* gaseous GeH2(OiPr), name: dihydrido(isopropoxo)germanium: ωB97M-V//ωB97X-D3(BJ) (remark: not checked against measurements) adiabatic ionization energy 7.07 eV
* B-Ta2O5 (C2/c), As on Ta's site, with the pure elements as reservoirs: r²SCAN with HSE06 band edges (remark: not checked against measurements) formation energy with Fermi level in mid gap 7.31 eV, most stable charge with Fermi level in mid gap 0.00 e
* elementary step CH3CHO* + * → CH3CO* + H* on W(110): RPBE//rev-vdW-DF2 (remark: not checked against measurements) reaction energy (each species adsorbed separately) -0.66 eV
* In-Ga-O in the amorphous phase (In:Ga at. ratio 3:1), O atom (neighbours In at 2.11 Å (which has 5 O), In at 2.17 Å (5 O), In at 2.28 Å (5 O), In at 2.33 Å (5 O); 2.75 Å from the defect) at an O vacancy (charge +1; the missing O was bonded to 4 In; nearest metals In at 2.0 Å, In at 2.2 Å, In at 2.3 Å, In at 3.0 Å and Ga at 3.2 Å): r²SCAN (remark: a learned potential made the glass; it may ionize in a larger cell; this form is never the stable one in HSE06) net s spin on the atom (in its PAW sphere) 0.008 electrons, net p spin on the atom (in its PAW sphere) 0.045 electrons
* the gas-phase dissociative electron attachment e⁻ + InMe2Br → InMeBr + CH3⁻: B2GP-PLYP-D3(BJ)//ωB97X-D3(BJ) (remark: not checked against measurements) thermochemical threshold energy at 0 K 2.61 eV
* RuH2(PF3)3* → RuH2(PF3)2* + PF3* on Ru(0001): harmonic transition-state theory on RPBE//rev-vdW-DF2 (remark: a ligand is bound by another atom than usual; an earlier saddle may be higher) log10 of the backward rate constant in s⁻¹ (300 °C, per site at unit coverages) 10.0
* the reaction SiCl* → Cl* + Si* on Ir(111): RPBE//rev-vdW-DF2 (remark: not checked against measurements) reaction energy (each species adsorbed separately) 0.94 eV
* CH3C(CH2)CH3 adsorbed on N/Ti-terminated TiN(100): rev-vdW-DF2 (remark: this method missed its lab check) adsorption energy (negative if bound) -0.64 eV, formation energy (against CH4(g) and H2(g)) 2.65 eV
* CaNiN (P42/mmc), (100) top surface, current in that plane and perpendicular to [010], single crystal with fully diffuse surfaces: r²SCAN + a Boltzmann size-effect model (remark: not checked against measurements; its bulk resistivity comes from a calculation that missed its lab check) square-wire resistivity at 295 K (5 nm wide) 1340 μΩ cm, square-wire resistivity at 295 K (10 nm wide) 714 μΩ cm, square-wire resistivity at 295 K (20 nm wide) 401 μΩ cm
* free-standing h-BN monolayer with one B vacancy, the 3 atoms bordering it swapped for O, plus one Cd adatom, adsorption configuration, supercell of 71 atoms excluding the adatom: HSE06+rVV10 on r²SCAN+rVV10 geometries highest filled level relative to the vacuum (on the atom's side) -5.54 eV, lowest empty level relative to the vacuum (on the atom's side) -1.16 eV
* GdScO3 with the perovskite structure, pseudomorphic (001) layer, in-plane strain εxx = εyy = +1%, P21/m, pseudocubic axes b ≥ a, one domain, constant-strain conditions at 0 K: GGA-PBEsol (remark: not checked against measurements) mean static permittivity 26.6, static permittivity normal to the film 23.3, static permittivity along a 26.3, static permittivity along b 30.3, static permittivity along c 23.2
* cyclo[CH2CHCHCHCHCH]* on Ru/Si-terminated CsCl-type RuSi(110): optB88-vdW//rev-vdW-DF2 (remark: the same calculation in rev-vdW-DF2 missed its lab check) formation energy (against CH4(g) and H2(g)) 5.48 eV
* sublimation Zr2(NMe2)6I2(s) → Zr2(NMe2)6I2(g), P-1 molecular crystal with 2 formula units in the primitive unit cell: PBE0-D4//rev-vdW-DF2 (remark: the same calculation in rev-vdW-DF2 missed its lab check on differences between like compounds) static sublimation energy (no vibrations) 137.6 kJ/mol, sublimation enthalpy at 298 K (estimated as the static energy minus 2RT) 132.6 kJ/mol, D4 dispersion part of the static sublimation energy 138.5 kJ/mol
* intermediate in the aqueous cleavage of the Si-C bond of Si(OSiH3)2(OH)-CH3 (a cluster model of a low-k organosilicate) by water, 3 further explicit waters, in pure water, associative path; at this point: adduct: ωB97M-V/SMD//B3LYP-D4 Si-C Wiberg bond order (bond to the leaving group) 0.77, intrinsic atomic orbital charge on the central Si 1.76 e, intrinsic atomic orbital charge on the leaving C -0.92 e
* free-standing (101) slab of tetragonal (P42/nmc) ZrO2 with 5 cation layers, NH3 adsorbed on both surfaces at 1 per 45 Å² each, indexed to lattice parameters 3.6, 3.6 and 5.2 Å: r²SCAN on r²SCAN+rVV10 geometries (remark: not checked against measurements; sensitive to the arrangement of H) magnitude of the difference between its faces' vacuum levels 0.01 eV
* a-Al2O3 with a surface OH coverage of 7.2 per nm², reaction O-H* + MoCl5 → O-MoCl4* + HCl at a full inhibitor layer of (dimethylamino)dimethyl(octyl)silane (bound by SiMe2(nOct)(NMe2) + H* → SiC10H23* + C2H7N; 2.7 per nm²), less one molecule per cell,, 10 Pa gas pressure, 1.11 nm² cell: transition-state theory on optB88-vdW//r²SCAN+rVV10 (remark: not checked against measurements; energies may be too low, as the slab itself rearranged; one patch of a glass that a learned potential made; the slab has a lower form; with estimated vibrations) log10 of the net rate per site in s⁻¹, ignoring competing reactions (250 °C) -0.4, log10 of the net rate per site in s⁻¹, ignoring competing reactions (400 °C) -0.7, log10 of the net rate per site in s⁻¹, ignoring competing reactions (550 °C) -0.9
* intermediate for Sc-O bond breaking in Sc2O3 wet etching by aqueous F⁻ (cluster model Sc(OH)2(H2O)-OSc(OH)2(H2O)), 3 further explicit waters, etchant at 1 mol/L, a path on which the metal first binds the new group; at this point: with the bond whole and a new group other than water on the metal: B3LYP-D4/C-PCM Sc-O distance (bond to the leaving group) 2.167 Å, Sc-F distance (new bond) 1.976 Å, angle between the new bond and the bond to the leaving group 173 degrees
* Si2Cl6 adsorbed on 4H-SiC(0001), with one H on each top Si atom, coverage 1.02 per nm², intact: r²SCAN+rVV10 shortest nonbonded distance from adsorbate Cl to surface H 3.05 Å, largest change in Si-Si bond length on adsorption 0.030 Å, largest change in Si-Cl bond length on adsorption 0.002 Å
* second intermediate in the aqueous cleavage of the Si-C bond of SiF-CH2 at a corner of the cage Si4(CH2)6, whose other corners bear H (a cluster model of SiC) by water, 3 further explicit waters, in pure water, associative path; at this point: adduct: B3LYP-D4/C-PCM Si-C distance (bond to the leaving group) 1.993 Å, Si-O distance (new bond) 1.765 Å, angle between the new bond and the bond to the leaving group 90 degrees
* non-crystalline AlOF, reaction Al(py)2* + 3 F* → Al vacancy + AlF3(py)2(g) (py = pyridine) at a top Al atom (originally bonded to 4 F and 2 O), on a reconstructed surface, cell area 1.39 nm²: HSE06-D3(BJ)//r²SCAN+rVV10 (remark: not checked against measurements; a state may be metastable; crowded by its periodic images; one site of one small amorphous model) desorption energy of the etch product 3.33 eV
* amorphous Si3N4 with surface concentrations [F] = 4.3 nm⁻² and [NH] = 4.3 nm⁻², etch step (*N)3SiF + HF(g) + H2O(g) → (*N)2SiF2 + *NH + H2O(g) (HF breaking the Si-N back bond, with H2O as the proton's relay), Si site with initial bond lengths Si-F 1.58 Å and Si-N 1.73, 1.77, 1.80 Å, breaking the 1.77 Å bond, 1.16 nm² cell: r²SCAN+rVV10 (remark: this method missed its lab check on barriers; its edge-sharing tetrahedra may be unusually reactive; one patch of a glass that a learned potential made; one site of one small amorphous model; the surface is metastable, as it has a lower form) activation barrier (from the adsorbed state) 1.17 eV, transition-state energy (relative to the separated reactants) -0.06 eV, reverse barrier (from the adsorbed products) 1.29 eV
* the gas-phase ion-pair formation e⁻ + pyrrolidine → NC4H8⁺ (rearranged) + H⁻ + e⁻: CCSD(T)//ωB97X-D3(BJ) (remark: not checked against measurements) thermochemical threshold energy at 0 K 8.36 eV
* free-standing graphene sheet with a six-atom vacancy (one ring), N substituted at its 6 edge sites and one CH4 molecule on top: transition-state theory on RPBE-D3(0) on r²SCAN+rVV10 geometries (remark: not checked against measurements; the molecule can also react with the sheet; rough, by a factor of ten or more; no tunnelling) log10 of the rate of crossing the barrier through the sheet in s⁻¹ (per opening, from the gas at 1 bar, 25 °C) -19.8, log10 of the rate of crossing the barrier through the sheet in s⁻¹ (per opening, from the gas at 1 bar, 400 °C) -5.5
* boron nitride (F-43m, no. 216), 30° partial dislocation of Shockley type, b = 1/6⟨112⟩, line direction ⟨110⟩, slip plane (111), lowest-energy core found, periodic dislocation dipole, core separation 12 Å: r²SCAN (remark: not checked against measurements; the cell has little or no gap, so it may not be converged) shortest B-N bond (at the B core) 1.48 Å, longest B-N bond (at the B core) 1.68 Å